{"compound": "PbSe", "system": "(110) film, about 9 Å thick, with Sn for the outermost Pb", "method": "LAK", "electron affinity [eV]": 3.82}
{"compound": "Ag2Ba2CS", "space_group": "P-6m2", "system": "(11-20) surface, 8.5 Å film", "method": "DFT-PBEsol", "density of states within about 0.2 eV of the Fermi level [states/eV per atom]": 0.564}
{"compound": "PtBaSi3", "space_group": "I4mm", "system": "neutral Si vacancy (5-fold site), 25-atom cell", "method": "DFT-PBE", "density of states within about 0.4 eV of the Fermi level [states/eV per atom]": 0.322}
{"compound": "HfO2", "space_group": "C2/m", "system": "(100) surface, 18.9 Å film", "method": "DFT-r2SCAN", "mean distance to the nearest neighbour [Å]": 1.976, "distance between the film's outermost nuclei [Å]": 18.45, "shortest distance between two atoms [Å]": 1.863}
{"compound": "AlIn2As3", "space_group": "I-4m2", "system": "neutral Al vacancy, 30-atom cell, from the pure elements", "method": "MACE-MPA-0 (machine-learned potential)", "defect formation energy [eV]": 2.44}
{"compound": "AlGa2As2Sb", "space_group": "Imm2", "system": "(100) surface, 8.4 Å film", "method": "DFT-PBEsol", "electron affinity [eV]": 4.15}
{"compound": "HfZrCl8", "space_group": "P2", "method": "GLLB-SC", "remark": "doubtful", "hole mass (harmonic mean over directions) [m_e]": 2.082}
{"compound": "ordered Sn0.75Si0.25S2", "space_group": "C2", "method": "DFT-HSE06", "calculated band gap [eV]": 3.16}
{"compound": "Mo3Se5Te", "space_group": "Cm", "method": "PET-OMAD-S+D3(BJ) (machine-learned potential)", "shear modulus (Hill average) [GPa]": 43.04, "Young's modulus (Hill average) [GPa]": 107.9, "Poisson's ratio (Hill average)": 0.254}
{"compound": "SnGeSiN4", "space_group": "Pm", "system": "neutral Sn vacancy (site 1 of 2), 28-atom cell", "method": "DFT-PBE", "net spin moment of the cell [μB]": 4, "largest spin moment on one atom [μB]": 0.684}
{"compound": "Sn4Pd", "space_group": "Ccce", "system": "(001) surface, 6.4 Å film", "method": "DFT-r2SCAN", "remark": "doubtful: it includes the strain energy of another functional's geometry", "surface energy [J/m2]": 0.64}
{"compound": "AlGa2In3P6", "space_group": "P3m1", "system": "Hg-on-Ga substitution (site 1 of 2), 1 in 6", "method": "DFT-PBE", "lattice constant a [Å]": 4.067, "lattice constant c [Å]": 19.94, "mean distance from the doped site to its 4 nearest neighbours [Å]": 2.576, "change in volume per atom [%]": 0.960}
{"compound": "CoPt2Cu", "space_group": "Pmmm", "system": "(110) surface, 6.5 Å film", "method": "revPBE", "remark": "doubtful", "spin polarisation near the Fermi level [%]": -63.63}
{"compound": "RuNi3Si8", "space_group": "Pm-3m", "system": "neutral Ni vacancy, 24-atom cell, from the pure elements", "method": "MACE-MPA-0 (machine-learned potential)", "defect formation energy [eV]": 2.21}
{"compound": "Sn2SiGe3", "space_group": "Cm", "method": "DFT-PBE", "density [g/cm³]": 4.947, "mean distance to the nearest neighbour [Å]": 2.525, "lattice constant a [Å]": 14.03, "lattice constant b [Å]": 4.236, "lattice constant c [Å]": 6.030, "β of the conventional cell [°]": 115.1}
{"compound": "L10 CuNi", "space_group": "P4/mmm", "system": "neutral Ni on the Cu site, 32-atom cell, Ni-rich", "method": "MACE-MPA-0 (machine-learned potential)", "defect formation energy [eV]": 0.06}